We ran rev-vdW-DF2 on C on S's site in free-standing monolayer WS2 (2H) under 2% biaxial tension (remark: not checked against measurements) and found that its formation energy when neutral (from graphite and α-S) is 3.64 eV.
When carbon substituting for sulfur in a free-standing black-phosphorus-like puckered GeS monolayer is calculated with HSE06 (remark: not checked against measurements), the formation energy when neutral (from graphite and α-S) is 4.09 eV.
When substitutional defect Sb_In in an unsupported InSe sheet one monolayer thick is calculated with HSE06 (remark: a lower bound, as the guest's own compounds aren't counted; not checked against measurements), the neutral-state formation energy at In-rich chemical potentials, with solid antimony as the Sb source is 2.16 eV and the neutral-state formation energy at Se-rich chemical potentials, with solid antimony as the Sb source is 0.87 eV.
We ran HSE06 on O on Se's site beside a vacancy of Se in the same plane in free-standing monolayer 2H-WSe2 (remark: a lower bound, as the guest's own compounds aren't counted; not checked against measurements) and found that its formation energy of the neutral defect under W-rich conditions, with μ_O referenced to O2 gas is -0.40 eV and its formation energy of the neutral defect under Se-rich conditions, with μ_O referenced to O2 gas is 1.54 eV.
We ran r2SCAN+rVV10 on substitutional defect Nb_W in an unsupported WSi2N4 sheet one monolayer thick (remark: a carrier spreads over the cell; not checked against measurements) and found that its zero-charge formation energy from bcc Nb and bcc W metals is -0.37 eV.
We ran HSE06 on indium substituting for tin in a free-standing black-phosphorus-like puckered SnS monolayer (remark: not checked against measurements) and found that its E_f^0 referenced to solid indium and α-tin is 0.46 eV.
When O on B's site beside an adatom of H in free-standing monolayer h-BN is calculated with r2SCAN+rVV10 (remark: the same atoms are lower as another defect; depends on the cell's size; a lower bound, as the guest's own compounds aren't counted; not checked against measurements), the zero-charge formation energy under boron-rich conditions, with oxygen from O2 gas and hydrogen from H2 gas is 5.31 eV and the zero-charge formation energy under nitrogen-rich conditions, with oxygen from O2 gas and hydrogen from H2 gas is 2.62 eV.
When F substitutional at the S site of freestanding single-layer 2H-MoS2 is calculated with HSE06 (remark: not checked against measurements), the formation energy for q = 0, chemical potentials from F2 gas and α-S is -0.34 eV.
When free-standing 1T-SnS2 monolayer with P at the Sn site is calculated with rev-vdW-DF2 (remark: not checked against measurements), the formation energy when neutral (from black P and α-Sn) is 1.84 eV.
When Ga on Te's site in free-standing monolayer 2H-MoTe2 is calculated with r2SCAN+rVV10 (remark: a lower bound, as the guest's own compounds aren't counted; not checked against measurements), the neutral-state formation energy at Mo-rich chemical potentials, with solid gallium as the Ga source is 1.76 eV and the neutral-state formation energy at Te-rich chemical potentials, with solid gallium as the Ga source is 2.10 eV.
When OH occupying one selenium site in suspended monolayer GaSe is calculated with rev-vdW-DF2 (remark: a lower bound, as the guest's own compounds aren't counted; not checked against measurements), the zero-charge formation energy under gallium-rich conditions, with oxygen from O2 gas and hydrogen from H2 gas is -1.60 eV and the zero-charge formation energy under selenium-rich conditions, with oxygen from O2 gas and hydrogen from H2 gas is -0.54 eV.
We ran rev-vdW-DF2 on free-standing 1T-ZrSe2 monolayer with W at the Zr site (remark: a lower bound, as the guest's own compounds aren't counted; not checked against measurements) and found that its E^f(q = 0) at the Zr-rich limit, W chemical potential set by bulk bcc W is 4.08 eV and its E^f(q = 0) at the Se-rich limit, W chemical potential set by bulk bcc W is 0.18 eV.
When free-standing 1T-PtSe2 monolayer with H at the Se site is calculated with HSE06 (remark: depends on the cell's size; a hybrid suits the metal reservoir poorly; not checked against measurements), the neutral defect formation energy referenced to H2 gas and solid Se is 1.95 eV.
When O substitutional at the Se site of freestanding single-layer 2H-MoSe2 is calculated with r2SCAN+rVV10 (remark: not checked against measurements), the neutral defect formation energy referenced to O2 gas and solid Se is -1.55 eV.
When germanium substituting for tin in a free-standing black-phosphorus-like puckered SnSe monolayer is calculated with rev-vdW-DF2 (remark: a lower bound, as the guest's own compounds aren't counted; not checked against measurements), the formation energy in charge state 0, Sn-rich conditions, with Ge in equilibrium with diamond-structure Ge is 0.42 eV and the formation energy in charge state 0, Se-rich conditions, with Ge in equilibrium with diamond-structure Ge is -0.27 eV.
When free-standing 1T-HfS2 monolayer with Sb at the S site is calculated with r2SCAN+rVV10 (remark: not checked against measurements), the E_f^0 referenced to solid antimony and α-sulfur is 3.58 eV.